Simulation summary

r²SCAN run on LaPtSi (P-6m2, No. 187) finished: electron occupation of the 3p subshell per silicon atom = 3.0, occupied Si 3p band center relative to the Fermi level = -2.75 eV
r²SCAN run on Mg7Au2In (I4/mmm, No. 139) finished: electron occupation of the 5d subshell per gold atom = 9.8, occupied Au 5d band center relative to the Fermi level = -5.21 eV, electron occupation of the 5s subshell per indium atom = 1.7, occupied In 5s band center relative to the Fermi level = -5.62 eV, electron occupation of the 5p subshell per indium atom = 3.8, occupied In 5p band center relative to the Fermi level = -2.26 eV